SrPtSb [I41md] was studied in DFT-r2SCAN, where its 300 K resistivity of 8-nm-wide square nanowires calculated with the r²SCAN functional equals 56.6 μΩ cm.

Within r2SCAN+rVV10, TlZnS2 [P-3m1] is found to have a mean atomic volume of 22.3 Å³ per atom.

TlSe3Cl [P2] was studied in r2SCAN+rVV10, where its magnetic moment per atom equals 0.00 Bohr magnetons per atom.

Mo2P3 [P63/mmc] was studied in DFT-r2SCAN, where its enthalpy of formation equals -0.60 eV atom⁻¹.

Na2PdH2 [I4/mmm] was studied in DFT-r2SCAN, where its 300 K resistivity of 8-nm-wide square nanowires calculated with the r²SCAN functional equals 67.9 μΩ cm.

Within DFT-r2SCAN, CaIr2Si2 [I4/mmm] is found to have a 300 K resistivity of 8-nm-wide square nanowires calculated with the r²SCAN functional of 24.8 μΩ cm.

KNbSiO5 [P41] was studied in DFT-r2SCAN, where its magnetic moment per atom equals 0.00 Bohr magnetons per atom.

Within DFT-r2SCAN, LaNiPb [I41md] is found to have a mean atomic volume of 25.1 Å³ per atom.